DFT results

harmonic transition-state theory on RPBE//rev-vdW-DF2 gives CHCCCHCHO* → CHCCCHCO* + H* on Rh(100) a log10(k$_f$/s⁻¹) at 200 °C of 9.2, a log10(k$_f$/s⁻¹) at 300 °C of 9.9, a log10(k$_f$/s⁻¹) at 400 °C of 10.4 and a log10 of the reverse rate constant in s⁻¹ at 300 °C, per site at unit coverages of 6.0.
harmonic transition-state theory on RPBE//rev-vdW-DF2 gives the reaction MoI4* → MoI3* + I* on Mo(110) precovered with 7.1 CH3 per nm² (1.12 nm² cell) (remark: the layer rearranges into a higher form than its reference, and a lower one may exist; an adsorbed state may be short-lived; may be too fast, as any rise to the separated fragments isn't counted; the reactant is unbound in this method, so this means little) a log10(k$_f$/s⁻¹) at 200 °C of 6.5, a log10(k$_f$/s⁻¹) at 300 °C of 7.5 and a log10(k$_f$/s⁻¹) at 400 °C of 8.3.
harmonic transition-state theory on rev-vdW-DF2 gives the reaction Ru(acac)2(CO)2* → Ru(CH3C(O)CHC(CH2)O)(acac)(CO)2* + H* on Ru(10-15) precovered with 1.2 acac per nm² (1.69 nm² cell, acac: acetylacetonate) (remark: this method missed its lab check on clean surfaces' barriers; may be too fast, as any rise to the separated fragments isn't counted) a log10(k$_f$/s⁻¹) at 200 °C of 11.6, a log10(k$_f$/s⁻¹) at 300 °C of 11.8 and a log10(k$_f$/s⁻¹) at 400 °C of 11.9.
harmonic transition-state theory on rev-vdW-DF2 gives CNH$_2$* → NH$_2$* + C* on Co/Si-terminated CoSi$_2$(110) (remark: this method missed its lab check on barriers) a log10(k$_f$/s⁻¹) at 200 °C of -2.7, a log10(k$_f$/s⁻¹) at 300 °C of -0.1, a log10(k$_f$/s⁻¹) at 400 °C of 1.8 and a log10 of the reverse rate constant in s⁻¹ at 300 °C, per site at unit coverages of -2.8.
harmonic transition-state theory on RPBE//rev-vdW-DF2 predicts that the elementary step Ni(CH$_2$CHCH$_2$)$_2$* → Ni(CH$_2$CHCH$_2$)(CH$_2$CHCH)* + H* on NiAl(110) (Al/Ni termination, CH$_3$ precoverage 6.4 nm⁻²) (in-plane cell area 0.94 nm²) (remark: the barrier may be far too high, as the path may not begin at the reactant's lowest pose; may be too fast, as any rise to the separated fragments isn't counted; the reactant is unbound in this method, so this means little) has a log10(k$_f$/s⁻¹) at 200 °C of -12.9, a log10(k$_f$/s⁻¹) at 300 °C of -8.6 and a log10(k$_f$/s⁻¹) at 400 °C of -5.6.
harmonic transition-state theory on rev-vdW-DF2 gives the reaction TiCpCl3* + Si* → TiCpCl2* + SiCl* on Si-terminated C54-TiSi2(111) precovered with 8.8 Si per nm² (in-plane cell area 1.82 nm²) (remark: this method missed its lab check on clean surfaces' barriers; the saddle has no imaginary mode on a rigid slab; the surface itself rearranges; the search may have missed a lower arrangement of the layer; may be too fast, as any rise to the separated fragments isn't counted) a log10 of the forward reaction rate per site in s⁻¹ at unit coverages and 200 °C of 0.3, a log10 of the forward reaction rate per site in s⁻¹ at unit coverages and 300 °C of 2.2 and a log10 of the forward reaction rate per site in s⁻¹ at unit coverages and 400 °C of 3.6.
harmonic transition-state theory on RPBE//rev-vdW-DF2 predicts that the reaction Al(iPr-amd)Cl* → Al(iPr-amd)* + Cl* on Al/Cu-terminated η2-CuAl(001) (axes b < c < a) (iPr-amd: N,N'-diisopropylacetamidinate) has a log10(k$_f$/s⁻¹) at 200 °C of 8.2, a log10(k$_f$/s⁻¹) at 300 °C of 9.3, a log10(k$_f$/s⁻¹) at 400 °C of 10.1 and a log10 of the reverse rate constant in s⁻¹ at 300 °C, per site at unit coverages of 8.9.
harmonic transition-state theory on RPBE//rev-vdW-DF2 predicts that the SiH$_3$–H bond-breaking step SiH$_4$* → SiH$_3$* + H* on Si-terminated t-MoSi$_2$(112) with 9.7 CO nm⁻² preadsorbed (in-plane cell area 1.24 nm²) (remark: the surface itself rearranges; an adsorbed state may be short-lived; the layer has a lower arrangement that the search missed; may include a further rebuilding of the surface; the reactant is unbound in this method, so this means little) has a log10(k$_f$/s⁻¹) at 200 °C of -18.1, a log10(k$_f$/s⁻¹) at 300 °C of -12.9 and a log10(k$_f$/s⁻¹) at 400 °C of -9.2.
harmonic transition-state theory on rev-vdW-DF2 gives the reaction Ir(EtCp)(chd)* + H* → Ir(chd)* + EtCpH* on Ir(211) precovered with 5.5 H per nm² (1.82 nm² cell, EtCpH: 1-ethylcyclopentadiene, chd: 1,3-cyclohexadiene) (remark: this method missed its lab check on clean surfaces' barriers; an adsorbate's ring lies on the surface, and has nearly left its metal; may be too fast, as any rise to the separated fragments isn't counted) a log10 of the forward reaction rate per site in s⁻¹ at unit coverages and 200 °C of -3.8, a log10 of the forward reaction rate per site in s⁻¹ at unit coverages and 300 °C of -0.7 and a log10 of the forward reaction rate per site in s⁻¹ at unit coverages and 400 °C of 1.6.
harmonic transition-state theory on r²SCAN+rVV10//rev-vdW-DF2 gives the reaction AlCl2* + CuI* → AlCl2I* + Cu* on Al/Cu-terminated θ-CuAl2(101) (remark: the same calculation in rev-vdW-DF2 missed its lab check on barriers; the saddle is only one stage's, and another may be higher; DFT didn't follow the whole path) a log10 of the forward reaction rate per site in s⁻¹ at unit coverages and 200 °C of 8.0, a log10 of the forward reaction rate per site in s⁻¹ at unit coverages and 300 °C of 8.7, a log10 of the forward reaction rate per site in s⁻¹ at unit coverages and 400 °C of 9.1 and a log10 of the reverse rate constant in s⁻¹ at 300 °C, per site at unit coverages of 9.6.
harmonic transition-state theory on RPBE//rev-vdW-DF2 gives the reaction Al(CH$_3$CH(CH$_2$)CH$_3$)F* → AlF* + CH$_3$CH(CH$_2$)CH$_3$* on Al-terminated D023-ZrAl$_3$(110) a log10(k$_f$/s⁻¹) at 200 °C of 6.7, a log10(k$_f$/s⁻¹) at 300 °C of 7.8, a log10(k$_f$/s⁻¹) at 400 °C of 8.5 and a log10 of the reverse rate constant in s⁻¹ at 300 °C, per site at unit coverages of 10.4.
harmonic transition-state theory on rev-vdW-DF2 gives the reaction Al(C2H5)* + H* → Al* + C2H6* on Al/Ru-terminated RuAl(110) (remark: this method missed its lab check on barriers) a log10 of the forward reaction rate per site in s⁻¹ at unit coverages and 200 °C of -4.1, a log10 of the forward reaction rate per site in s⁻¹ at unit coverages and 300 °C of -1.1, a log10 of the forward reaction rate per site in s⁻¹ at unit coverages and 400 °C of 1.0 and a log10 of the reverse rate constant in s⁻¹ at 300 °C, per site at unit coverages of 2.4.